When the reaction C2H5S* → C2H4 + S* + H* at a full inhibitor layer of ethanethiol (bound by EtSH + OH* → C2H5S* + H2O; 3.3 per nm²) on amorphous HfO2 with 6.7 OH per nm² (1.19 nm² cell) is calculated with r2SCAN+rVV10 (remark: one patch of a glass that a learned potential made; the reference surface relaxed to a lower form), the atoms-in-molecules (AIM) charge of the reacting O atom at the transition state is -1.31 e, the atoms-in-molecules (AIM) charge of the reacting S atom at the transition state is -1.02 e and the atoms-in-molecules (AIM) charge of the reacting H atom at the transition state is 0.48 e.
We ran r2SCAN on an O atom (bonded to 2 In and 2 Ga; to 2 In and 1 Ga without the defect; 2.61 Å from the defect) at an O vacancy holding one H (charge -1; as H on metal; the missing O was bonded to 1 In, 1 Ga and 1 Zn; nearest metals Ga at 1.7 Å, Zn at 1.9 Å, Zn at 2.9 Å, In at 3.2 Å and In at 3.6 Å) in amorphous InGaZnO4 of low density (5.24 g/cm³) (remark: not checked against measurements; a learned potential made the glass; it may ionize in a larger cell; metals trap two of the electrons, and in HSE06 such forms are almost never as stable as charge +1; without the cell's charged background, about 0.2 eV higher per unit of positive charge; with the core hole its sign may differ) and found that its initial-state O 1s core-level shift (CLS) from the mean O binding energy in the defect-free film is -0.22 eV and its initial-state O 1s core-level binding energy shift relative to the same atom in the defect-free structure is -0.09 eV.
We ran r2SCAN+rVV10//rev-vdW-DF2 on on Ru(0001), the step Ru(cyclo-CH2CHCHCHCHCH)(a) → Ru(a) + cyclo-CH2CHCHCHCHCH(a) (remark: the same calculation in rev-vdW-DF2 missed its lab check; the path may rise further; only an estimate, as no saddle converged) and found that its activation energy from the adsorbed reactant is 0.82 eV.
When the Li_{Si} defect in β-Si3N4 (charge state -3, free-carrier scattering neglected, defect concentration 1 × 10²⁰ cm⁻³, directionally averaged) is calculated with PBEsol (partly with r2SCAN force constants) + T-matrix and Boltzmann transport (remark: the same calculation in r2SCAN missed its lab check on dopants that give free carriers; the defect's scattering is probably a little low; this method makes the pure crystal's conductivity far too high), the defect contribution to the thermal resistivity at 300 K is 5.8 m K/kW.
We ran HISS on interstitial Pt in alpha-quartz SiO2 in P3221 (net spin 0 μB at charge +2 and 1 μB at charge +1) (remark: a lower electronic state was found; such barriers missed their lab check, and real ones can be far lower) and found that its classical h⁺ capture barrier (CCD curve crossing, q_initial = +1) is 0.33 eV and its Marcus-theory energy barrier to hole capture, initial charge +1 is 0.10 eV.
We ran r2SCAN on r2SCAN+rVV10 geometries on a C atom (bonded to 3 H and C) of intact adsorbed HexSH on half-monolayer (2×1) phase of O in triply coordinated sites on Mo(110) (adsorbed at an areal density of 0.89/nm²) (remark: at best metastable, as a reacted form is lower) and found that its ground-state Bader charge of C is 0.11 e.
When Sb on Si's site at the coherent twin boundary on (111) in Si in Fd-3m (charge +1, relative to its site in the bulk) is calculated with r2SCAN (VASP) (remark: not checked against measurements), the relative energy of the site with local hexagonal stacking at a distance of 1.2 Å from the middle of the fault is -0.050 eV, the segregation energy in a cubic-stacked layer 2.0 Å from the fault centre is -0.003 eV, the segregation energy in a cubic-stacked layer 4.3 Å from the fault centre is 0.004 eV, the segregation energy in a cubic-stacked layer 5.1 Å from the fault centre is -0.003 eV and the segregation energy in a cubic-stacked layer 7.5 Å from the fault centre is 0.000 eV.
When the reaction Hf(NMe2)4 → Hf(NMe2)3* + NMe2* (Hf(NMe2)4 = tetrakis(dimethylamido)hafnium) at a full inhibitor layer of bis(dimethylamino)dimethylsilane (bound by SiMe2(NMe2)2 → SiC4H12N* + C2H6N*; 1.3 per nm²), less one molecule per cell, on clean C54-TiSi2(001) (1.57 nm² surface unit cell) is calculated with r2SCAN+rVV10 (remark: not checked against measurements; the slab has a lower form), the transition-state level, with the zero of energy at the separated reactants is -2.68 eV, the E_TS − E_IS, with the adsorbed state as initial state (IS) is 0.52 eV, the transition-state destabilization by the inhibitor (positive if raised), inhibited minus uninhibited surface at their respective best sites is 0.14 eV and the reaction energy from the separated reactants to the adsorbed products is -3.04 eV.
When the Au_{Si} defect in 4H-SiC (4H crystal, h site of the Si sublattice, uncharged defect, spin 2S = 3, mean over all directions) is calculated with r2SCAN + T-matrix and Boltzmann transport (remark: this method missed its lab check; leaves out scattering by the defect's spin or reorientation; rough, as it's largely extrapolated to long waves), the κ_ph (T = 300 K, n_def = 1 × 10²¹ cm⁻³) is 35.6 W m-1 K-1.
We ran r2SCAN on an O atom (bonded to 3 Ga; 2.78 Å from the defect) at interstitial H (charge +1; as a hydroxyl; nearest metals Ga at 2.3 Å, In at 2.5 Å, Ga at 2.7 Å, Ga at 2.8 Å and In at 3.1 Å) in amorphous oxide of In and Ga in the atomic ratio 1:2 (remark: not checked against measurements; a learned potential made the glass; without the cell's charged background, about 0.2 eV higher per unit of positive charge; with the core hole its sign may differ) and found that its initial-state O 1s core-level shift (CLS) from the mean O binding energy in the defect-free film is 0.61 eV and its initial-state O 1s core-level binding energy shift relative to the same atom in the defect-free structure is 0.00 eV.